optB86b-vdW gives an anti-aligned CdBr2-on-InSe bilayer in the AbbA CbA registry (stacking sequence read from the bottom up, capital letters denote anions, lattice-matched by strain) (remark: not checked against measurements; sensitive to the choice of valence shells) a relative energy ΔE referenced to AbbA BaC stacking of -3.04 meV per unit cell and a vertical separation between the closest atomic planes of neighboring layers of 3.078 Å.